Task: estimate the r2SCAN meta-GGA result for ZrNiAs in #62.
Answer: resistivity times mean free path along worst axis 27.8 ×10⁻¹⁶ Ω m²